First-principles data

inward F diffusion at stepped Mo(321), F overlayer of areal density 10.8 nm⁻² (6 atoms per cell), most weakly held atom penetrating from its optimal site no more than 2.15 Å beneath the surface to its optimal site 2.15 to 4.3 Å beneath it, remainder left adsorbed | rev-vdW-DF2 + harmonic transition-state theory (remark: not checked against measurements) | log₁₀(k/s⁻¹) at 200 °C 4.4 | log₁₀(k/s⁻¹) at 300 °C 5.9 | log₁₀(k/s⁻¹) at 400 °C 6.9